DFT results

PBEsol + non-self-consistent spin-orbit coupling on rescaled r2SCAN geometries run on WC in P-6m2, free-standing 1.28 nm thick (0001) film, 9 atomic layers, both faces W-terminated, with 6.8 F atoms/nm² adsorbed in an ordered layer on the top face, 300 K, current along [1-100] (remark: not checked against measurements) finished: width-normalized ballistic conductance at ΔEF = -0.2 eV = 6.04 G₀/nm, width-normalized ballistic conductance at ΔEF = -0.1 eV = 6.27 G₀/nm, width-normalized ballistic conductance at ΔEF = +0.1 eV = 6.46 G₀/nm, width-normalized ballistic conductance at ΔEF = +0.2 eV = 6.50 G₀/nm
RPBE on rescaled r2SCAN geometries run on hexagonal tantalum disilicide in P6222, free-standing (0001) slab, 0.87 nm thick,, 4-monolayer film, J ∥ [10-10], 300 K (remark: not checked against measurements) finished: ballistic conductance per unit width = 6.37 G₀/nm, G_ballistic/A = 0.559 ×10¹⁵ S/m², ratio of ballistic conductance per cross-sectional area to that of the bulk = 1.58, bulk-normalized conductivity (CRTA, same τ as bulk) = 1.27
PBEsol on rescaled r2SCAN geometries run on orthorhombic titanium disilicide in Cmcm, free-standing (010) slab, 4.96 nm thick,, 36-atomic-layer slab, both surfaces Si-terminated, unrelaxed spacing of 1.99 Å to the subsurface Ti layer, T = 300 K, transport along [100] (remark: not checked against measurements) finished: width-normalized ballistic conductance at ΔEF = -0.2 eV = 26.7 G₀/nm, width-normalized ballistic conductance at ΔEF = -0.1 eV = 26.1 G₀/nm, width-normalized ballistic conductance at ΔEF = +0.1 eV = 22.5 G₀/nm, width-normalized ballistic conductance at ΔEF = +0.2 eV = 22.2 G₀/nm
PBEsol run on Ni in Fm-3m, free-standing 0.2 nm thick (111) film, 1 atomic layer, 300 K, current along [10-1] (remark: not checked against measurements) finished: width-normalized ballistic conductance at ΔEF = -0.2 eV = 7.91 G₀/nm, width-normalized ballistic conductance at ΔEF = -0.1 eV = 7.27 G₀/nm, width-normalized ballistic conductance at ΔEF = +0.1 eV = 6.91 G₀/nm, width-normalized ballistic conductance at ΔEF = +0.2 eV = 6.26 G₀/nm